Computed values

When interstitial Mo (Moᵢ) in ordered In₀.₂₅Al₀.₇₅P [P4̄3m] (an ordered alloy) is calculated with DD-RSH-CAM, the shortest Mo–P bond length, q = +3 is 2.64 Å, the shortest Mo–Al bond length, q = +2 is 2.56 Å, the shortest Mo–Al bond length, q = +1 is 2.53 Å and the shortest Mo–Al bond length, q = 0 is 2.52 Å.